DFT results

- p(2×1)-O/Mo(110) (0.5 ML, threefold hollow), O atom (bonded to 2 H, and to Mo of the surface) of intact adsorbed H2O, adsorbate coverage of 0.89 per nm²: PBEsol ΔSCF on r²SCAN+rVV10 geometries oxygen 1s electron binding energy below the Fermi level after calibration against a single experimental peak 533.81 eV
- dried amorphous SiO2, with strained, exposed Si and 1.4 free OH per nm², surface O atom (bonded to Si, and to C of the adsorbate; 0.1 Å above the adsorbate-free surface's top heavy atom) beside reacted CO2 (inserted into a surface Si-O bond), coverage 0.69 per nm²: PBEsol ΔSCF on r²SCAN+rVV10 geometries (remark: its lab check passed, but had no case like this; one small patch, and a learned potential made the glass; the surface is metastable, as it has a lower form; other products may be lower) O 1s binding energy (referenced to the vacuum level of the adsorbate-free surface, calibrated to one measured line) 538.97 eV, O 1s chemical shift referenced to the substrate's own O 1s line 0.80 eV
- hydroxylated MgO(111), with 13.1 bridging OH per nm², surface O atom (bonded to 3 Mg, and to Ti of the adsorbate; 0.4 Å above the adsorbate-free surface's top heavy atom) beside intact adsorbed TiCl4, coverage 1.09 per nm²: PBEsol ΔSCF on r²SCAN+rVV10 geometries (remark: its lab check passed, but had no case like this; a bond of the surface opens) O 1s binding energy (referenced to the vacuum level of the adsorbate-free surface, calibrated to one measured line) 533.31 eV, O 1s chemical shift referenced to the substrate's own O 1s line 0.95 eV
- bare Si(100), with buckled dimers (p(2×2)), O atom (bonded to H and Si, and to Si of the surface) of intact adsorbed SiMe3(OH), coverage 0.85 per nm²: PBEsol ΔSCF on r²SCAN+rVV10 geometries (remark: its lab check passed, but had no case like this; at best metastable, as a reacted form is lower) O 1s binding energy (referenced to the vacuum level of the adsorbate-free surface, calibrated to one measured line) 538.91 eV
- bare NiSi(010), in the setting Pnma, whose b is the shortest axis, O atom (bonded to C; O-C 1.16 Å) of intact adsorbed Co(CO)3(NO), coverage 0.89 per nm²: RPBE ΔSCF on r²SCAN+rVV10 geometries (remark: its lab check passed, but had no case like this; the thin slab distorts; the surface is metastable, as it has a lower form; partly dissociated, with a bond stretched by over 18%; a bond of the surface opens) oxygen 1s electron binding energy below the Fermi level after calibration against a single experimental peak 531.68 eV
- hydroxylated α-Al2O3(0001), with 15.3 bridging OH per nm², surface O atom (bonded to H and Al, and to B of the adsorbate; donating 2 H bonds to O; 0.3 Å above the adsorbate-free surface's top heavy atom) beside intact adsorbed BMe3, coverage 0.73 per nm²: PBEsol ΔSCF on r²SCAN+rVV10 geometries (remark: its lab check passed, but had no case like this) O 1s binding energy (referenced to the vacuum level of the adsorbate-free surface, calibrated to one measured line) 536.12 eV, O 1s chemical shift referenced to the substrate's own O 1s line 1.78 eV
- O/TiN(111) (1 ML in bulk-continuation N sites, 1/3 of the O present as OH), O atom (in OH; bonded to H, and to Ti of the surface; one of 2 alike) of reacted H2O2 (split into 2 × OH (on Ti)), adsorbate coverage of 1.08 per nm²: r²SCAN ΔSCF on r²SCAN+rVV10 geometries (remark: its lab check passed, but had no case like this; an idealized termination; other products may be lower) oxygen 1s electron binding energy below the Fermi level after calibration against a single experimental peak 531.82 eV
- O-precovered Ru(0001) (0.25 ML, hcp sites, 2×2), surface O atom (bonded to 3 Ru, and to Al of the adsorbate; 0.1 Å above the adsorbate-free surface's top heavy atom) beside intact adsorbed AlMe2Cl, adsorbate coverage of 0.99 per nm²: r²SCAN ΔSCF on r²SCAN+rVV10 geometries (remark: its lab check passed, but had no case like this) oxygen 1s electron binding energy below the Fermi level after calibration against a single experimental peak 530.64 eV
- OH-terminated 4H-SiC(0001) (one OH per surface Si atom), surface O atom (bonded to Si, and to Si of the adsorbate; 0.1 Å above the adsorbate-free surface's top heavy atom) beside the adsorbed product of the step O-H* + SiMe3(NMe2) → O-SiMe3* + HNMe2, adsorbate coverage of 1.02 per nm²: r²SCAN ΔSCF on r²SCAN+rVV10 geometries (remark: its lab check passed, but had no case like this; an idealized termination; the product may have lower forms) O 1s binding energy (referenced to the vacuum level of the adsorbate-free surface, calibrated to one measured line) 536.20 eV
- bare NiAl (110) substrate, O atom (in C5O5W; bonded to C; one of 4 alike) of reacted W(CO)6 (split into C5O5W (on Al and Ni) and CO (on Ni)), adsorbate coverage of 1.08 per nm²: r²SCAN ΔSCF on r²SCAN+rVV10 geometries (remark: its lab check passed, but had no case like this; other products may be lower) oxygen 1s electron binding energy below the Fermi level after calibration against a single experimental peak 532.42 eV
- pristine (-111) facet of m-HfO2, surface O atom (bonded to 2 Hf, and to Hf of the adsorbate; level with the adsorbate-free surface's top heavy atom) beside the adsorbed product of the step HfCl4 → HfCl3* + Cl*, adsorbate coverage of 0.76 per nm²: r²SCAN ΔSCF on r²SCAN+rVV10 geometries (remark: its lab check passed, but had no case like this; the product may have lower forms) O 1s binding energy (referenced to the vacuum level of the adsorbate-free surface, calibrated to one measured line) 535.44 eV, O 1s chemical shift referenced to the substrate's own O 1s line -0.05 eV, initial-state part of BE(O 1s) − BE(substrate O 1s) -0.18 eV, final-state contribution to the O 1s core-level shift relative to the substrate peak 0.13 eV
- Mo(110)/a-Al2O3/Mo(110) stack with 6.2 extra O atoms per nm², mean line of the regular O atoms 3 to 5.5 Å from the metal in the amorphous Al2O3 in a stack: PBEsol ΔSCF on r²SCAN geometries (remark: one small model of the interface; the stack has a lower, rebuilt form; the oxide's binding energies are probably too high) O 1s CEBE (zero at E_F, scale calibrated to one measured line) 531.96 eV
- clean W(110), O atom (bonded to C and Si, and to W of the surface) of intact adsorbed SiMe3(OMe), adsorbate coverage of 0.88 per nm²: PBEsol ΔSCF on r²SCAN+rVV10 geometries (remark: its lab check passed, but had no case like this) oxygen 1s electron binding energy below the Fermi level after calibration against a single experimental peak 533.04 eV
- clean Co(0001), O atom (bonded to C, and to 3 Co of the surface) of intact adsorbed MeCHO, adsorbate coverage of 1.19 per nm²: RPBE ΔSCF on r²SCAN+rVV10 geometries oxygen 1s electron binding energy below the Fermi level after calibration against a single experimental peak 531.44 eV
- amorphous SiO2 capacitor with TiN(001) electrodes and 1.7 excess O atoms per nm², O atom (bonded to 2 Si at 1.62 to 1.64 Å with an angle of 142°; 3.5 Å into the amorphous SiO2 from the electrode's outer plane) in a stack: r²SCAN ΔSCF (remark: atoms' shifts narrowly missed their lab check; one small model of the interface; the oxide's binding energies are probably too high) O 1s CEBE (zero at E_F, scale calibrated to one measured line) 532.84 eV
- gaseous octamethylcyclotetrasiloxane (OMCTS), O atom (bonded to 2 Si; one of 4 alike), isolated molecule: r²SCAN ΔSCF on r²SCAN+rVV10 geometries vacuum-referenced O 1s core-level binding energy calibrated against one experimental peak 537.10 eV, E_B(O 1s) − E_B(O 1s of O bonded to 2 H in gas-phase H2O) -2.80 eV, O 1s CLS in the initial-state approximation, relative to O bonded to 2 H in an isolated H2O molecule -0.69 eV, core-hole screening part of the O 1s CLS relative to O coordinated to 2 H in an isolated H2O molecule -2.11 eV
- bare Ge(100) p(2×2) surface with tilted dimers, O atom (bonded to H and C) of intact adsorbed HCOOH, adsorbate coverage of 0.78 per nm²: r²SCAN ΔSCF on r²SCAN+rVV10 geometries (remark: less sure, as electrons probably drifted into a level that the hole pulls down) O 1s binding energy (referenced to the vacuum level of the adsorbate-free surface, calibrated to one measured line) 539.02 eV
- Si0.5Ge0.5(100) with Si–OH and Ge–H on every dimer, alternating sides along the dimer row, surface O atom (bonded to Si, and to Hf of the adsorbate; level with the adsorbate-free surface's top heavy atom) beside the adsorbed product of the step O-H* + Hf(NMe2)4 → O-Hf(NMe2)3* + HNMe2, adsorbate coverage of 0.82 per nm²: HSE06 ΔSCF on r²SCAN+rVV10 geometries (remark: its lab check passed, but had no case like this; one random arrangement of the alloy; the product may have lower forms) O 1s binding energy (referenced to the vacuum level of the adsorbate-free surface, calibrated to one measured line) 534.85 eV
- OH-terminated amorphous InGaZnO4 (6.9 OH nm⁻²), surface O atom (bonded to H and Ga, and to In of the adsorbate; donating an H bond to O; 1.9 Å below the adsorbate-free surface's top heavy atom; one of 2 alike) beside intact adsorbed InCl3, adsorbate coverage of 0.86 per nm²: PBEsol ΔSCF on r²SCAN+rVV10 geometries (remark: its lab check passed, but had no case like this; one small patch, and a learned potential made the glass; the surface is metastable, as it has a lower form; partly dissociated, with a bond stretched by over 18%; a bond of the surface opens) O 1s binding energy (referenced to the vacuum level of the adsorbate-free surface, calibrated to one measured line) 535.72 eV, O 1s chemical shift referenced to the substrate's own O 1s line 1.08 eV
- orthorhombic Hf0.5Zr0.5O2 between W(001) electrodes with 6.0 more O per nm², O atom (bonded to 2 Zr at 2.02 to 2.04 Å and 1 W at 2.17 Å; 2.7 Å from the defect's centre; 2.1 Å into the orthorhombic Hf0.5Zr0.5O2 from the electrode's outer plane that the polarization points towards) at Cl on O's site (1.5 Å into the orthorhombic Hf0.5Zr0.5O2 from the electrode's outer plane that the polarization points towards) in a stack: PBEsol ΔSCF on r²SCAN geometries (remark: atoms' shifts narrowly missed their lab check; one small model of the interface; the stack has a lower, rebuilt form; includes a wider rearrangement of the stack; the oxide's binding energies are probably too high) O 1s CEBE (zero at E_F, scale calibrated to one measured line) 530.55 eV
- hydroxylated wz-ZnO(0001) (5.6 μ-OH nm⁻²), surface O atom (bonded to H and Zn, and to In of the adsorbate; donating an H bond to O; 0.6 Å above the adsorbate-free surface's top heavy atom; one of 2 alike) beside reacted InMe3 (split into C2H6In (on O) and CH3 (on Zn)), adsorbate coverage of 0.92 per nm²: PBEsol ΔSCF on r²SCAN+rVV10 geometries (remark: its lab check passed, but had no case like this; the slab has an unscreened polarization field; the slab's own field lowers the top's lines by roughly 0.2 eV against the substrate's; other products may be lower) O 1s binding energy (referenced to the vacuum level of the adsorbate-free surface, calibrated to one measured line) 534.32 eV, O 1s chemical shift referenced to the substrate's own O 1s line 0.79 eV
- HfO2 (monoclinic, (010) orientation) between TiN(001) electrode layers, O atom (bonded to 1 Hf at 1.93 Å, 1 Ti at 2.00 Å and 1 La at 2.18 Å; bonded to the added La; 1.9 Å into the monoclinic HfO2(010) from the electrode's outer plane) at La on Hf's site (2.8 Å into the monoclinic HfO2(010) from the electrode's outer plane) in a stack: r²SCAN ΔSCF (remark: atoms' shifts narrowly missed their lab check; one small model of the interface; the stack has a lower, rebuilt form; the oxide's binding energies are probably too high) O 1s CEBE (zero at E_F, scale calibrated to one measured line) 530.32 eV
- W(110)/a-HfO2/W(110) stack with 6.2 extra O atoms per nm², O atom (bonded to 3 Hf at 2.02 to 2.07 Å; 4.0 Å into the amorphous HfO2 from the electrode's outer plane) in a stack: r²SCAN ΔSCF (remark: atoms' shifts narrowly missed their lab check; one small model of the interface; the stack has a lower, rebuilt form; the oxide's binding energies are probably too high) O 1s CEBE (zero at E_F, scale calibrated to one measured line) 531.29 eV
- TiN(001)/monoclinic ZrO2(010)/TiN(001) capacitor with excess oxygen (5.5 atoms/nm²), added O atom (bonded to 5 Ti at 2.05 to 2.24 Å; 2.4 Å into the electrode from the electrode's outer plane) at interstitial O (2.4 Å into the electrode from the electrode's outer plane) in a stack: r²SCAN ΔSCF (remark: atoms' shifts narrowly missed their lab check; one small model of the interface; includes a wider rearrangement of the stack; atoms move off their sites) O 1s CEBE (zero at E_F, scale calibrated to one measured line) 530.72 eV